Computed values

Zr2Sn intermetallic in #129 | r²SCAN | average volume per atom: 23.0 Å³/atom
lanthanum zinc silicide (LaZnSi) in #119 | PBEsol | average volume per atom: 21.6 Å³/atom
Ti2W intermetallic in #164, Nb_Ti, 1/36 substitution | HSE06 (remark: doubtful: the cells may differ in a second way, such as a distortion that only some of them made, so their differences needn't come from the stated change) | density of electronic states g(E) within roughly 0.4 eV on either side of the Fermi level: 0.951 states/eV per atom
HfTaVC2 in R3m | vdW-DF3-opt1 | density of electronic states g(E) within roughly 0.2 eV on either side of the Fermi level: 0.466 states/eV per atom
CaIn6Ga intermetallic in #123, V_In⁰ (site 1 of 2), cell size N_atoms = 32 | rev-vdW-DF2 | density of electronic states g(E) within roughly 0.4 eV on either side of the Fermi level: 0.481 states/eV per atom
Sc7In intermetallic in #225, V_Sc⁰ (next to 2 In and 10 Sc), cell size N_atoms = 32 | PBEsol | density of electronic states g(E) within roughly 0.4 eV on either side of the Fermi level: 1.589 states/eV per atom
HgZn3Se2Te2 in P3m1, P substituting for Se (next to 4 Zn), 1 in 8 | HSE06 | computed widest band gap in the vicinity of the Fermi level: 0.942 eV | computed E_LUMO − E_HOMO: 0.000 eV
Mg5Sn2 intermetallic in #15, V_Sn⁰, cell size N_atoms = 28 | r²SCAN | density of electronic states g(E) within roughly 0.4 eV on either side of the Fermi level: 0.347 states/eV per atom
niobium vanadium oxide (Nb3VO8) in #6 | PBEsol (remark: doubtful) | average volume per atom: 12.0 Å³/atom
NbWMoCo5 intermetallic in #38, V_Nb⁰, cell size N_atoms = 32 | PBEsol | average displacement of first-nearest-neighbor atoms away from the defect site: -0.079 Å | largest displacement magnitude among host-lattice atoms: 0.326 Å
magnesium yttrium sulfide (MgY2S3) in #139, (001) facet, t_film = 8.2 Å | PBEsol | surface energy: 1.00 J m⁻²
ordered Ge0.75Si0.25 (001) in #11, film thickness: 13.0 Å, termination: H | HSEsol | IP: 4.66 eV
ordered HfS1.5Se0.5 in #11, two-dimensional (2D) nanosheet, 3-layer slab | rVV10 | computed lowest direct band-gap energy E_dir: 0.911 eV
calcium chromium boride (CaCr2B6) in #71, Mo_Cr, 1/6 substitution | PBEsol | a-axis lattice constant: 3.035 Å | unit-cell edge length b: 6.612 Å | cell parameter along the c axis: 8.285 Å | average distance from the dopant site to its 10 nearest neighbors: 2.230 Å | ΔV_atom/V_atom: 2.540 %
hafnium niobium carbide (Hf4NbC4) in #87 | PBEsol+DMFT | largest paramagnetic-state d-shell local moment at long times: 0.172 μ_B | max. d-shell μ_inst: 1.693 μ_B
MoGeSi in Fmm2 | r²SCAN | density of electronic states g(E) within roughly 0.4 eV on either side of the Fermi level: 0.135 states/eV per atom
Ba2CuP2O8, thin (001)-oriented layer, ~13 Å thick, outermost O replaced by Se | PBEsol (remark: doubtful) | work function: 5.94 eV
Mg2In6Ga intermetallic in #71 | PBEsol (remark: doubtful: the cell and its end members may not have kept one structure) | formation energy referenced to the I4/mmm phases of Mg8Ga and In8Ga: -41.63 meV per atom
Ge2SnF8 in #12, S_F (site 3 of 3), 1/24 substitution | SevenNet-0 (machine-learned potential) (remark: doubtful: it includes the strain energy of another functional's geometry) | energy of substitution: 3.82 eV
YHfCu4 intermetallic in #123, Ag_Cu (10-fold site), Ag doping level: 6.25% | PBEsol | density of electronic states g(E) within roughly 0.4 eV on either side of the Fermi level: 0.399 states/eV per atom
Co4PtNi intermetallic in #191, (11-20) facet, t_film = 6.0 Å | r²SCAN | ⟨dNN⟩: 2.370 Å | film thickness measured between the outermost atomic centers: 4.029 Å | shortest nearest-neighbor distance: 2.308 Å
Y5RuCu4 intermetallic in #123 | BEEF-vdW | density of electronic states g(E) within roughly 0.2 eV on either side of the Fermi level: 0.661 states/eV per atom
magnesium aluminum boride (Mg3AlB8) in #191, H_i⁰, cell size N_atoms = 48 | r²SCAN | density of electronic states g(E) within roughly 0.4 eV on either side of the Fermi level: 0.153 states/eV per atom
yttrium manganese silicide (Y2MnSi2) in #12, Si_Mn⁰, 30-site supercell, all Δμ = 0 relative to the elemental phases | r²SCAN | ΔEf: 1.08 eV